In_3 cluster on the clean GaAs(110) surface, energetically preferred flat adsorption geometry; r2SCAN+rVV10 (remark: the flat form isn't level); shortest In-In distance in the cluster: 3.01 Å; shortest distance to a surface Ga atom: 2.78 Å; net atomic charge summed over the cluster, Bader method: 0.98 e; cluster net spin magnetic moment from Hirshfeld analysis: 0.5 μ_B; cluster adhesion energy referenced to the unrelaxed gas-phase cluster in its supported shape (positive means bound): 4.03 eV